unsupported (10-10) film of hexagonal (P-3m1) La2O3, 4 cation layers thick, 2×1 slab with H2O adsorbed on both sides, 2 per 48 Å² on each, indexed to a 3.9 × 3.9 × 6.1 Å cell | HSE06 on r2SCAN+rVV10 geometries (remark: the same calculation in r2SCAN+rVV10 missed its lab check; the bare film is only metastable) | energy change from the bare film (per H2O taken up, negative if favorable) -2.079 eV
Al(N(CH3)2)3 adsorbed on Al-terminated RuAl(100) precovered with 1.9 (EtCp) per nm², 1.61 nm² cell | rev-vdW-DF2 (remark: the layer rearranges into a higher form than its reference, and a lower one may exist; the layer has a lower arrangement that the search missed; the search may have missed a lower arrangement of the layer) | net Bader charge on the adsorbate -0.49 e | work function change on adsorption -0.04 eV | highest harmonic wavenumber of the adsorbate 3046 cm-1